Simulation summary

MgMnGe (P4/nmm), (100) surface, 9.7 Å film / GGA-PBE / magnetic moment 0.80 μB/atom